Computed values

formula, space group, case, theory, remark, result
Cr3Co4Zn, R-3m, -, HSE06, doubtful: the cell isn't fully relaxed, mean density of states in a window of roughly ±0.2 eV centred on EF 0.558 states/eV per atom; near-EF spin polarization 14.44 %; max. atomic spin moment ms 3.490 μB
SiC (carborundum), Imm2, +1.5% biaxial strain in the (001) plane, PET-OMat-S+D3(BJ) (machine-learned potential), -, "energy difference ΔE with respect to the unstrained lattice 8.915 meV atom⁻¹; average in-plane normal stress (+ tensile, − compressive) 8.063 GPa"
Pb3CGe2, I-4m2, -, HSE12s, -, theoretical VBM–CBM gap 0.00 eV
La2NiPdMn2Ge4, C222, -, HISS, doubtful, mixing energy relative to LaPdMnGe2 and LaNiMnGe2 in the I-4m2 structure -1.856 meV atom⁻¹